| Formula | System | Functional | Remark | Relative energy of substitutional Pd, referenced to the most stable Pd state there [eV] | Energy of substitutional Pd paired with an Cu-site vacancy, relative to the lowest-energy Pd state there [eV] |
|---|---|---|---|---|---|
| Pd diffusion along the Σ3 (111)[1-10] symmetric tilt grain boundary in fcc Cu | - | RPBE | the same calculation in r2SCAN missed its lab check | 0.00 | 0.98 |
| Pd migration along the coincidence-lattice interface of Cu(111) with Si-terminated 3C-SiC(111) | commensurate 13:9 interface supercell, rotated 13.9°, SiC strained -1.4%/-1.4% | r2SCAN | this method missed its lab check; an idealized interface | 0.00 | 0.94 |